formula; space group; case; functional; result; experiment
tetragonal ordered Ga0.6Al0.4As; I-4m2, No. 119; -; r²SCAN; "calculated density 4.642 g/cc; average nearest-neighbor distance ⟨dNN⟩ 2.455 angstrom; unit-cell edge length a 4.013 angstrom; cell length c 28.33 angstrom; As-site bond length averaged over the 4 nearest neighbours 2.456 angstrom"; -
zinc-blende BP; F-43m; +2% uniaxial strain along [110]; r²SCAN; "calculated density 2.927 g/cc; average nearest-neighbor distance ⟨dNN⟩ 1.965 angstrom; d_min(B–first shell) 1.965 angstrom; maximum first-shell bond length around boron 1.984 angstrom; mean ε_trans -0.215 %"; unstrained BP (cubic, F-43m): density 2.97 g/cm³
cubic magnesium beryllium telluride (Mg3BeTe4); P-43m, No. 215; -; HSE; "calculated density 4.019 g/cc; average nearest-neighbor distance ⟨dNN⟩ 2.603 angstrom; unit-cell edge length a 6.255 angstrom; Be-site bond length averaged over the 4 nearest neighbours 2.492 angstrom"; -
orthorhombic ordered SrRu2GeAs0.5P0.5; Amm2, No. 38; -; r²SCAN; "calculated density 7.311 g/cc; average nearest-neighbor distance ⟨dNN⟩ 2.540 angstrom; unit-cell edge length a 5.961 angstrom; cell length b 5.958 angstrom; cell length c 10.62 angstrom; mean bond length at the P site for 4-fold coordination 2.297 angstrom"; -
W2V3C5; P-6m2; -; r²SCAN; "calculated density 9.905 g/cc; average nearest-neighbor distance ⟨dNN⟩ 2.135 angstrom; unit-cell edge length a 2.875 angstrom; cell length c 13.60 angstrom; V-site bond length averaged over the 6 nearest neighbours 2.127 angstrom"; -
orthorhombic palladium arsenide (PdAs2); Pnnm, No. 58; -; r²SCAN; "calculated density 7.527 g/cc; average nearest-neighbor distance ⟨dNN⟩ 2.448 angstrom; unit-cell edge length a 4.875 angstrom; cell length b 6.062 angstrom; cell length c 3.826 angstrom; As-site bond length averaged over the 4 nearest neighbours 2.491 angstrom"; PdAs2 (pyrite, Pa-3): density 7.935 g/cm³ (298 K)
rhombohedral hafnium cadmium carbide (Hf2CdC); R-3m, No. 166; -; r²SCAN; "calculated density 11.45 g/cc; average nearest-neighbor distance ⟨dNN⟩ 2.482 angstrom; unit-cell edge length a 3.281 angstrom; cell length c 22.46 angstrom; Cd-site bond length averaged over the 12 nearest neighbours 3.212 angstrom"; -
monoclinic As2Te2Se; P21/m, No. 11; -; r²SCAN; "calculated density 5.584 g/cc; average nearest-neighbor distance ⟨dNN⟩ 2.661 angstrom; unit-cell edge length a 5.843 angstrom; cell length b 3.870 angstrom; avg. 1NN shell distance (As site) 3.003 angstrom"; -
KScS2; P-3m1; -; r²SCAN; "calculated density 2.644 g/cc; average nearest-neighbor distance ⟨dNN⟩ 2.755 angstrom; unit-cell edge length a 3.803 angstrom; cell length c 7.431 angstrom; Sc-site bond length averaged over the 6 nearest neighbours 2.615 angstrom"; -
CaAg2Se2; P-3m1; -; r²SCAN; "calculated density 5.925 g/cc; average nearest-neighbor distance ⟨dNN⟩ 2.794 angstrom; unit-cell edge length a 4.336 angstrom; cell length c 7.121 angstrom; Ca-site bond length averaged over the 6 nearest neighbours 2.976 angstrom"; -
ZnHfF6; R-3; -; r²SCAN; "calculated density 5.127 g/cc; average nearest-neighbor distance ⟨dNN⟩ 2.005 angstrom; unit-cell edge length a 5.357 angstrom; cell length c 13.99 angstrom; Hf-site bond length averaged over the 6 nearest neighbours 2.003 angstrom"; -
hexagonal magnesium copper gallium germanide (Mg3CuGa3Ge2); P-62m, No. 189; -; r²SCAN; "calculated density 5.221 g/cc; average nearest-neighbor distance ⟨dNN⟩ 2.616 angstrom; unit-cell edge length a 6.702 angstrom; cell length c 4.013 angstrom; Cu-site bond length averaged over the 9 nearest neighbours 2.609 angstrom"; -
BaRhZn2; R3m; -; r²SCAN; "calculated density 6.524 g/cc; average nearest-neighbor distance ⟨dNN⟩ 2.708 angstrom; unit-cell edge length a 4.393 angstrom; Zn-site bond length averaged over the 6 nearest neighbours 2.589 angstrom"; -
cubic zinc titanium fluoride (ZnTiF6); Fm-3m, No. 225; biaxial ε∥ = +3%, (001) plane; r²SCAN; "calculated density 3.086 g/cc; average nearest-neighbor distance ⟨dNN⟩ 1.891 angstrom; d_min(F–first shell) 1.876 angstrom; maximum first-shell bond length around fluorine 2.108 angstrom; ε⊥ (normal to the (001) plane) -1.189 %"; -
Se; Cmcm; -; r2SCAN+D3(BJ); "calculated density 4.488 g/cc; average nearest-neighbor distance ⟨dNN⟩ 2.160 angstrom; unit-cell edge length a 10.03 angstrom; cell length b 5.562 angstrom; cell length c 4.189 angstrom; avg. 1NN shell distance (Se site) 2.160 angstrom"; Se (hexagonal, P3121): density 4.8 g/cm³ (300 K)
cubic scandium gold germanide (ScAuGe); F-43m, No. 216; -; r²SCAN; "calculated density 8.605 g/cc; average nearest-neighbor distance ⟨dNN⟩ 2.701 angstrom; unit-cell edge length a 6.239 angstrom; Ge-site bond length averaged over the 4 nearest neighbours 2.701 angstrom"; -
monoclinic ordered In0.25Al0.75As0.25P0.25Sb0.5; Cm, No. 8; -; HSE; "calculated density 4.262 g/cc; average nearest-neighbor distance ⟨dNN⟩ 2.518 angstrom; unit-cell edge length a 15.53 angstrom; cell length b 4.224 angstrom; cell length c 7.285 angstrom; lattice angle β of the conventional cell 117.3 degrees"; -
tetragonal lithium zinc gallium oxide (LiZn2GaO4); I-42m, No. 121; -; r²SCAN; "calculated density 4.971 g/cc; average nearest-neighbor distance ⟨dNN⟩ 1.904 angstrom; unit-cell edge length a 4.515 angstrom; cell length c 8.895 angstrom; Ga-site bond length averaged over the 4 nearest neighbours 1.861 angstrom"; -
monoclinic Hg6S2Te3Se; Cm, No. 8; -; GGA-PBEsol; "calculated density 7.878 g/cc; cell length b 4.416 angstrom; lattice angle β of the conventional cell 109.2 degrees; Hg-site bond length averaged over the 4 nearest neighbours 2.707 angstrom"; -
LaRhBN; P4/nmm; -; r²SCAN; "calculated density 7.870 g/cc; average nearest-neighbor distance ⟨dNN⟩ 1.911 angstrom; unit-cell edge length a 3.881 angstrom; cell length c 7.470 angstrom; Rh-site bond length averaged over the 4 nearest neighbours 2.218 angstrom"; -
SnTl2Se2O8; R-3m; -; r²SCAN; "calculated density 6.364 g/cc; average nearest-neighbor distance ⟨dNN⟩ 1.871 angstrom; unit-cell edge length a 5.749 angstrom; cell length c 22.25 angstrom; Sn-site bond length averaged over the 6 nearest neighbours 2.587 angstrom"; -
orthorhombic Ta-Nb-Mn compound TaNb2Mn; Immm, No. 71; -; r²SCAN; "calculated density 10.86 g/cc; average nearest-neighbor distance ⟨dNN⟩ 2.700 angstrom; unit-cell edge length a 3.166 angstrom; cell length b 4.427 angstrom; cell length c 9.198 angstrom; Ta-site bond length averaged over the 14 nearest neighbours 2.944 angstrom"; -
Mg2Hg4TeSe5; Cm; -; HSE; "calculated density 6.460 g/cc; average nearest-neighbor distance ⟨dNN⟩ 2.628 angstrom; unit-cell edge length a 7.558 angstrom; cell length b 13.07 angstrom; cell length c 7.558 angstrom; lattice angle β of the conventional cell 109.0 degrees"; -
Ga8As7N; P3m1; -; GGA-PBEsol; "calculated density 5.431 g/cc; average nearest-neighbor distance ⟨dNN⟩ 2.288 angstrom; unit-cell edge length a 7.790 angstrom; cell length c 6.377 angstrom; mean bond length at the N site for 4-fold coordination 2.044 angstrom; mean bond length at the As site for 4-fold coordination 2.447 angstrom"; -
CsCaScF6; P-6; -; r²SCAN; "calculated density 4.431 g/cc; average nearest-neighbor distance ⟨dNN⟩ 2.314 angstrom; unit-cell edge length a 6.540 angstrom; cell length c 3.358 angstrom; Cs-site bond length averaged over the 9 nearest neighbours 2.917 angstrom"; -
tetragonal iridium cobalt nickel germanide (Ir2CoNiGe8); I4/mmm, No. 139; -; r²SCAN; "calculated density 9.325 g/cc; average nearest-neighbor distance ⟨dNN⟩ 2.459 angstrom; unit-cell edge length a 5.741 angstrom; cell length c 11.70 angstrom; mean bond length at the Co site for 8-fold coordination 2.437 angstrom; mean bond length at the Ni site for 8-fold coordination 2.471 angstrom"; -
cubic Zr4C3P; Pm-3m, No. 221; -; r²SCAN; "calculated density 6.185 g/cc; average nearest-neighbor distance ⟨dNN⟩ 2.438 angstrom; unit-cell edge length a 4.876 angstrom; mean bond length at the C site for 6-fold coordination 2.438 angstrom; mean bond length at the P site for 6-fold coordination 2.438 angstrom"; -
Ti2CO; P4/mmm; -; r²SCAN; "calculated density 5.217 g/cc; average nearest-neighbor distance ⟨dNN⟩ 2.143 angstrom; unit-cell edge length a 3.031 angstrom; cell length c 4.287 angstrom; Ti-site bond length averaged over the 6 nearest neighbours 2.143 angstrom"; -
Ga3AlP3N; Amm2; -; r²SCAN; "calculated density 4.038 g/cc; average nearest-neighbor distance ⟨dNN⟩ 2.169 angstrom; unit-cell edge length a 3.654 angstrom; cell length b 7.403 angstrom; cell length c 10.43 angstrom; N-site bond length averaged over the 4 nearest neighbours 2.073 angstrom"; -
cubic Re-Cu-In compound ReCu4In; F-43m, No. 216; -; GGA-PBEsol; "calculated density 11.72 g/cc; average nearest-neighbor distance ⟨dNN⟩ 2.536 angstrom; unit-cell edge length a 6.802 angstrom; Re-site bond length averaged over the 16 nearest neighbours 2.850 angstrom"; -
In4Co4BiSb3; P-43m; -1% uniaxial strain along [110]; r²SCAN; "calculated density 8.907 g/cc; average nearest-neighbor distance ⟨dNN⟩ 2.650 angstrom; d_min(Bi–first shell) 2.736 angstrom; maximum first-shell bond length around bismuth 3.114 angstrom; mean ε_trans 0.344 %"; -
orthorhombic In3Al2NAs4; Imm2, No. 44; -; r²SCAN; "calculated density 5.180 g/cc; average nearest-neighbor distance ⟨dNN⟩ 2.311 angstrom; unit-cell edge length a 4.051 angstrom; cell length b 20.18 angstrom; cell length c 5.586 angstrom; As-site bond length averaged over the 4 nearest neighbours 2.562 angstrom"; -